First-principles data

crystal, space group, system, method, remark, result
MnNi4Zn3, I4/mmm, "(101)-oriented surface, slab: large", RPBE, -, adsorption energy of S by RPBE -1.64 eV
Tb2Mg, I4/mmm, "(103) surface, slab: large", RPBE, -, adsorption energy of S by RPBE -3.33 eV
LiPdIn2, Fm-3m, (110) surface, RPBE, -, adsorption energy of S by RPBE -1.37 eV
ZrRh3B, Pm-3m, (111)-oriented surface, RPBE, -, adsorption energy of S by RPBE -2.31 eV
SrCu2Sn2, C2/m, "(20-1)-oriented surface, slab: large", RPBE, relaxed again to a volume 9% larger than its try's, adsorption energy of S by RPBE -1.75 eV
hexagonal Mn5Si3, -, "(10-12)-oriented surface, slab: large", RPBE, -, adsorption energy of S by RPBE -1.66 eV
UNi4Cu, F-43m, (110)-oriented surface, RPBE, -, adsorption energy of S by RPBE -2.28 eV
Mg2CoIr5B2, P4/mbm, (100) surface, RPBE, -, adsorption energy of S by RPBE -2.38 eV
BaLa4Ag5, P4/mmm, "(110)-oriented surface, slab: large", RPBE, -, adsorption energy of S by RPBE -2.59 eV
MgCu8, I4/mmm, "(110) surface, slab: large", RPBE, relaxed again to a volume 9% larger than its try's, adsorption energy of S by RPBE -1.64 eV
Ba4Ir2O9, P321, "(0001)-oriented surface, slab: large", RPBE, -, adsorption energy of S by RPBE -0.69 eV; adsorption energy of H less that of S by RPBE -0.19 eV
Ta2Mn3Ir, P63/mmc, "(0001)-oriented surface, slab: large", RPBE, -, adsorption energy of S by RPBE -2.69 eV